dissociation of adsorbed CoCl₂ into adsorbed CoCl and Cl on Co/Si-terminated CoSi(100) with 20.5 preadsorbed Co atoms per nm², 1.17 nm² surface supercell | harmonic transition-state theory on r2SCAN+rVV10//rev-vdW-DF2 (remark: the same calculation in rev-vdW-DF2 missed its lab check on clean surfaces' barriers; the energy of spin polarization is rev-vdW-DF2's; the slab's lower magnetic state isn't used; may be off by tenths of an eV, from the treatment of spin) | log10 of the reverse rate constant in s⁻¹ at 300 °C, per site at unit coverages: 12.7
CH3NCH2 adsorbed on Si-terminated Mo5Si3(110) | rev-vdW-DF2 (remark: this method missed its lab check) | surface binding energy of the adsorbate, Eb (negative if bound): -2.30 eV | formation energy E_f with respect to gaseous CH₄, NH₃ and H₂: 0.81 eV
P vacancy with added H near the interface of Al₂O₃ on In-terminated InP(001), 2.0 Å into the InP from interface 1, its upper cation-terminated (001) face against Al₂O₃ | HISS (remark: one site in one model; includes a wider rearrangement of the stack; its depth differs with its charge; not checked against measurements) | binding energy of H relative to a free H atom (positive if bound), charge state -1 before and after binding: 2.38 eV
wurtzite ZnO, clean (101̄0) surface, ordered monolayer of the carboxylic acid C12H24O2 (R-COOH → RCOO* + H*, R = undecyl, H* on a surface anion), areal density 2.98 nm⁻², 1-molecule supercell | BEEF-vdW on rev-vdW-DF2 geometries (remark: not checked against measurements) | per-molecule reaction energy ΔEr (from the uncoated surface and gaseous reactant, ΔEr < 0 favorable): -2.84 eV
gallium zinc oxide (amorphous, 2 Ga per 1 Zn), O vacancy (charge +1; the missing O was bonded to 2 Ga and 2 Zn; nearest metals Zn at 1.8 Å, Zn at 1.8 Å, Ga at 2.1 Å, Ga at 2.4 Å and Ga at 3.5 Å) | r²SCAN (remark: not checked against measurements; a learned potential made the glass; this form is never the stable one in HSE06) | overall ESR hyperfine broadening from In, Ga and H nuclei (standard deviation σ): 4.7 mT | standard deviation of the complete electron paramagnetic resonance line shape from hyperfine coupling to all indium, gallium and hydrogen nuclei but the single largest contributor: 3.9 mT | participation ratio P of the spin distribution (~170-atom cell, whole cell = 1): 0.051
hydroxylated monoclinic HfO2(-111), with 2.3 terminal OH, 2.3 bridging OH and 2.3 H2O per nm², C atom (in C5HF6O2; bonded to O and 2 C; one of 2 alike) of reacted hexafluoroacetylacetone (enol) (split into C5HF6O2 (on Hf) and H (on O)), coverage 0.76 per nm² | PBEsol ΔSCF on r2SCAN+rVV10 geometries (remark: its lab check passed, but had no case like this; other products may be lower; less sure, as electrons probably drifted into a level that the hole pulls down) | C 1s core ionization energy (relative to the vacuum level of the surface with no adsorbate, calibrated using one experimental peak): 292.34 eV
the third transition state in the aqueous cleavage of the Si-Si bond of SiF3-Si(OH)3 (a cluster model of silicon) by F⁻, 3 further explicit waters, etchant at 1 mol/L, associative path; at this point: Si-Si breaks | B3LYP-D4/C-PCM | interatomic distance r(Si-Si) for the bond to the departing group: 3.293 Å | imaginary frequency magnitude: 72 cm⁻¹
Tb-doped monoclinic Hf₀.₅Zr₀.₅O₂ (P21/c) with Tb on 18.8% of cation sites and charge-compensating vacancies on 4.69% of O sites, σ = 0, single SQS configuration, Hf₁₃Zr₁₃Tb₆O₆₁ | PBEsol (remark: not checked against measurements) | min(apc, bpc, cpc): 5.191 Å | bpc (apc ≤ bpc ≤ cpc): 5.219 Å | longest cell edge in the pseudocubic setting: 5.329 Å
(101̄0) LaCl₃ surface, ligand transfer Cl* + Sn(acac)2 → acac* + SnCl(acac), which hands acac to a top La atom (originally bonded to 8 Cl), surface unit cell of 1.96 nm² | transition-state theory on ωB97M-V//r2SCAN+rVV10 (remark: r2SCAN+rVV10 missed its lab check on barriers; the products lie above the transition state) | log10 of the rate coefficient in s⁻¹ for crossing the activation barrier from an intermediate, 150 °C: 8.9 | log10 of the rate coefficient in s⁻¹ for crossing the activation barrier from an intermediate, 250 °C: 9.6 | log10 of the rate coefficient in s⁻¹ for crossing the activation barrier from an intermediate, 350 °C: 10.1
ordered AlSb₀.₁₂₅As₀.₈₇₅ in F4̄3m, H substitutional on As (H_As), ordered alloy, 24g, Al×4 at 2.47 Å on average | DD-RSH-CAM (remark: a charge may not be stable) | lower limit of the stable charge states: -2 e
amorphous phase of In-Ga-Zn-O with 1:1:2 cation stoichiometry, O atom (bonded to 2 In and 1 Ga; 2.82 Å from the defect) at interstitial H (charge +1; as a hydroxyl; nearest metals Ga at 2.5 Å, In at 2.6 Å, In at 2.7 Å, Ga at 2.9 Å and Zn at 3.0 Å) | r²SCAN (remark: such values missed their lab check; a learned potential made the glass) | ¹⁷O quadrupole coupling constant (C_Q): 5.32 MHz | η (EFG): 0.56
gaseous CoCp(vtms), name: (cyclopentadienyl)(vinyltrimethylsilane)cobalt | binary-encounter-Bethe (BEB) theory on G0W0 levels//ωB97X-D3(BJ) (remark: not checked against measurements) | total electron-impact ionization cross section at 8 eV: 0.0964 Å² | total electron-impact ionization cross section at 10 eV: 0.863 Å² | total electron-impact ionization cross section at 12 eV: 2.26 Å² | total electron-impact ionization cross section at 15 eV: 5.65 Å² | total electron-impact ionization cross section at 20 eV: 12.9 Å² | total electron-impact ionization cross section at 30 eV: 23.6 Å²
GaN(0001) after 3.8 HCl per nm² adsorb on a surface having three Ga–NH₂ and one Ga–NH₃ per four top-layer Ga atoms, surface unit cell of 1.05 nm² | r2SCAN+rVV10 (remark: a rebuilt layer, which a real surface needn't reach; from a provisional projection; the polar slab has an unscreened field) | avg. ICOHP (Ga–N back bonds, intact), before modification, surface Ga binding 1 added Cl: -5.98 eV | ⟨ICOHP⟩ of intact Ga–N backbonds, after modification, surface Ga with 1 added Cl: -5.87 eV
intermetallic ScAl in Pm3̄m, free-standing [100] nanowire (d = 1.08 nm), 16 atoms per unit cell, composition Al₈Sc₈ | r²SCAN (remark: not checked against measurements; magnetic here, unlike the bulk, perhaps spuriously) | energy per atom relative to the bulk crystal at 0 K: 0.693 eV/atom | surface excess energy based on nominal area at 0 K: 1.56 J/m²
amorphous phase of In-Ga-Zn-O with 3:2:1 cation stoichiometry, In atom (neighbours O at 2.11, 2.19, 2.19, 2.19 and 2.25 Å; H at 1.89 Å; nearest metal Ga at 3.07 Å; 1.89 Å from the defect) at an O vacancy holding one H (charge -1; as H on metal; the missing O was bonded to 2 In and 1 Ga; nearest metals In at 1.9 Å, In at 2.1 Å, Ga at 2.4 Å, Ga at 3.3 Å and Ga at 3.4 Å) | HSE06 ΔSCF on r2SCAN geometries (remark: not checked against measurements; a learned potential made the glass; it may ionize in a larger cell; metals trap two of the electrons, and in HSE06 such forms are almost never as stable as charge +1; without the cell's charged background, about 0.2 eV higher per unit of positive charge) | indium 3d core-level binding energy minus its mean value in the film without defects: -0.32 eV
elementary step Si₂H₆* → SiH₃SiH₂* + H* on tetragonal MoSi₂(112) (Si termination) with (CH₃)₃CN pre-adsorbed at 2.4 per nm², 1.65 nm² surface supercell | r2SCAN+rVV10//rev-vdW-DF2 (remark: not checked against measurements) | reaction energy with each species adsorbed separately: -0.97 eV